Calculated properties

r2SCAN ΔSCF on r2SCAN+rVV10 geometries run on α-cristobalite SiO2(101) surface with 4.9 single silanol groups per nm², W atom (in CH3F4W; bonded to 4 F and C, and to O of the surface) of the adsorbed product of the step O-WF5* + AlMe3 → O-WMeF4* + AlMe2F (earlier: WF6 binds at O-H and loses F as HF), coverage 0.61 per nm² (remark: not checked against measurements; the product may have lower forms; less sure for a transition metal in a compound) finished: W 4f7/2 initial-state shift vs. W bound to 6 F in WF6(g) = -1.41 eV